Simulation summary

[r2SCAN molecular dynamics] pristine Si(100) in the p(2×2) buckled-dimer reconstruction after an uptake of 8.5 Br atoms nm⁻², recoil ejection of SiBr3 from the surface, SiBr3 group with 1 Si–Si back-bond and its Si at 1.48 Å below the outermost atom, launched as a whole with 2.623 eV along the outward normal, 1.18 nm² surface cell, T = 0 K, single trajectory (remark: may be off, as the trajectory didn't conserve energy well): change in potential energy ΔU at t = 39.58 fs = 0.36 eV, change in potential energy ΔU at t = 83.3 fs = 1.05 eV, change in potential energy ΔU at t = 146.89 fs = 1.78 eV, change in potential energy ΔU at t = 293.96 fs = 1.98 eV, change in potential energy ΔU at t = 484.74 fs = 2.13 eV
[r2SCAN molecular dynamics] fluorinated monoclinic HfO2(-111), with 18.3 F per nm², one impact of a neutral 50 eV Kr atom, incident along the normal, on a line that passes 1.14 Å from F 1.0 Å above the top and 1.30 Å from Hf 0.5 Å below the top, slab at 0 K, depths below the host's highest atom, negative above it (remark: one trajectory, not a mean): change in potential energy ΔU at t = 316.2 fs = 17.40 eV, change in potential energy ΔU at t = 522.7 fs = 13.17 eV